Calculated properties

1. amorphous SiO₂ surface with 1.4 free OH/nm², etch step (*O)3SiF + HF(g) + H2O(g) → (*O)2SiF2 + *OH + H2O(g) (HF breaking the Si-O back bond, with H2O as the proton's relay), at the Si that starts bonded to F at 1.58, O at 1.63, O at 1.63 and O at 1.65 Å, whose 1.65 Å bond breaks, 1.45 nm² cell: RPBE//r2SCAN+rVV10 (remark: not checked against measurements; one patch of a glass that a learned potential made; one site of one small amorphous model; other bonds change too; the surface is metastable, as it has a lower form) ΔE (separated reactants → separated products) -1.50 eV, reaction energy ΔEr (free reactants to adsorbed products, desorption excluded) -1.74 eV, energy required to desorb the volatile reaction product 0.24 eV
2. reaction Ir(CH2CHCHCH2)(Cp)* → Ir(CH2CHCHCH)(Cp)* + H* on Ir(100): rev-vdW-DF2 (remark: this method puts whole depositions too far uphill) reaction energy with each species adsorbed separately -3.77 eV
3. hydroxylated β-Ga2O3(010), with 5.8 terminal OH and 5.8 bridging OH per nm², reaction O-GaEt2* + O3 → O-GaEt(OOOEt)* (oxidant's insertion; following O-H* + GaEt3 → O-GaEt2* + C2H6; the grafted Ga is bonded to one O and one OH of the surface), 1.37 nm² cell: ωB97M-V//r2SCAN+rVV10 (remark: not checked against measurements) ΔE_rxn from the separated reactants to the product -4.04 eV
4. otherwise clean germanium(111)-2×2 with adatoms, reaction CH3* + H* → CH4(g) (recombinative desorption) at an adatom and the nearest rest atom (Ge-CH3 and Ge-H), 1.66 nm² cell: r2SCAN+rVV10 (remark: not checked against measurements) ΔE_rxn (separated products) 0.27 eV, ΔEr to the adsorbed product state, prior to desorption 0.18 eV, energy needed to release the adsorbed product into the gas phase 0.09 eV
5. CH₃O* → HCHO* + H* on Rh(100): RPBE//rev-vdW-DF2 (remark: not checked against measurements) reaction energy with each species adsorbed separately -0.09 eV
6. HCOOH* → COOH* + H* step on an Ru(0001) slab with 1.9 chd per nm² already adsorbed, 1.59 nm² cell, chd: 1,3-cyclohexadiene: r2SCAN+rVV10//rev-vdW-DF2 (remark: not checked against measurements) reaction energy with each species adsorbed separately -1.04 eV
7. the reaction Al(acac)I2* → AlI2* + acac* on Al/Cu-terminated η2-CuAl(001) (axes b < c < a), acac: acetylacetonate: RPBE//rev-vdW-DF2 (remark: this method puts whole depositions too far uphill) reaction energy with each species adsorbed separately -0.03 eV
8. surface reaction CH₃C(CH₂)N_ads → CH₃C(CH)N_ads + H_ads on NiSi(010) terminated by both Ni and Si atoms (axis convention b < a < c): rev-vdW-DF2 (remark: not checked against measurements) reaction energy with each species adsorbed separately 0.14 eV
9. W(CH₃)(CH)(ads) → W(CH)(ads) + CH₃(ads) on W(110): RPBE//rev-vdW-DF2 (remark: this method puts whole depositions too far uphill) reaction energy with each species adsorbed separately 0.23 eV
10. amorphous Ta3N5, reaction Ta-N + H2 → Ta-H + H-N of one molecule with one Ta-N bond, at one 2.15 Å bond picked as typical, with the attacked Ta bonded to 6 N, and the leaving N to 4 Ta at angles of 77°, 103° and 163° to the bond: PBE0-D3(BJ) on r2SCAN+rVV10 geometries (remark: the same calculation in r2SCAN+rVV10 missed its lab check on reaction energies; a learned potential made the glass; the search is unsure in glasses with a metal; the attacked bond doesn't fully break) reaction energy relative to the gas-phase molecule and the pristine glass (negative = exothermic) 0.34 eV
11. splitting of chemisorbed MoO(OH)Br₂ into adsorbed MoO₂Br₂ and a hydrogen adatom on Si-terminated Mo₅Si₃(110): optB88-vdW//rev-vdW-DF2 (remark: this method puts whole depositions too far uphill) reaction energy with each species adsorbed separately 0.12 eV
12. AlH(CH₃)(ads) → Al(CH₃)(ads) + H(ads) on RuAl(110) with mixed Al/Ru termination: rev-vdW-DF2 (remark: this method puts whole depositions too far uphill) reaction energy with each species adsorbed separately 0.09 eV
13. the reaction NiI2* → NiI* + I* on Al-terminated Ni2Al3(10-11): optB88-vdW//rev-vdW-DF2 (remark: this method puts whole depositions too far uphill) reaction energy with each species adsorbed separately -0.06 eV
14. amorphous phase of SnO₂, reaction Sn-O + NH3 → Sn-NH2 + H-O of one molecule with one Sn-O bond, at one 2.04 Å bond picked for a low product, with the attacked Sn bonded to 6 O, and the leaving O to 2 Sn at an angle of 141° to the bond: r2SCAN+rVV10 (remark: this method missed its lab check on reaction energies; a learned potential made the glass; other bonds change too; the search is unsure in glasses with a metal) reaction energy relative to the gas-phase molecule and the pristine glass (negative = exothermic) -0.95 eV
15. reaction HfCpCl3* → HfCl3* + (Cp)* on Si-terminated HfSi(210) (axes b < c < a): RPBE//rev-vdW-DF2 (remark: this method puts whole depositions too far uphill) reaction energy with each species adsorbed separately -0.31 eV
16. amorphous phase of Sc₂O₃, reaction Sc-O + HF → Sc-F + H-O of one molecule with one Sc-O bond, at one 2.45 Å bond picked as typical, with the attacked Sc bonded to 7 O, and the leaving O to 5 Sc at angles of 89°, 89°, 92° and 155° to the bond: r2SCAN on r2SCAN+rVV10 geometries (remark: the same calculation in r2SCAN+rVV10 missed its lab check on reaction energies; a learned potential made the glass; other bonds change too; the search is unsure in glasses with a metal; the molecule falls apart with no barrier; the attacked bond doesn't fully break) reaction energy relative to the gas-phase molecule and the pristine glass (negative = exothermic) 0.11 eV